Computed values

| Crystal | Symmetry | Theory | Remark | Mixing energy relative to BN and BP in the Fmm2 structure [meV per atom] |
|---|---|---|---|---|
| B2PN | Amm2 | DFT (r2SCAN) | doubtful: it includes the strain energy of another functional's geometry | 428.8 |